DFT results

| formula | system | theory | remark | desorption energy of the etching product [eV] |
|---|---|---|---|---|
| a-HfO2 with 6.7 F/nm² | reaction HfH3* + F* → Hf vacancy + HfH3F(g) at a top Hf atom (originally bonded to 5 F and 1 O), periodic surface cell, 1.19 nm² in area | rev-vdW-DF2//r2SCAN+rVV10 | not checked against measurements; one patch of a glass that a learned potential made; the surface is metastable, as it has a lower form | 4.26 |
| a-Al2O3 with 7.2 F/nm² | reaction Al(hfac)3* → Al vacancy + Al(hfac)3(g) at a top Al atom (originally bonded to 2 O and 2 F), periodic surface cell, 1.11 nm² in area | rev-vdW-DF2//r2SCAN+rVV10 | not checked against measurements; a state may be metastable; crowded by its periodic images; one patch of a glass that a learned potential made; the surface is metastable, as it has a lower form | 1.06 |
| α-AlF3(01-12) at its fivefold-coordinated site | reaction Al(acac)3* → Al vacancy + Al(acac)3(g) at a top Al atom (originally bonded to 5 F), periodic surface cell, 1.92 nm² in area | HSE06-D3(BJ)//r2SCAN+rVV10 | not checked against measurements; a state may be metastable | 3.49 |
| HfF4(100) with one added HfF4 unit | reaction Hf(hfac)3* + F* → HfF(hfac)3(g) at the added Hf atom (originally bonded to 6 F), 1.52 nm² cell | r2SCAN+rVV10 | not checked against measurements; a state may be metastable; crowded by its periodic images | 2.51 |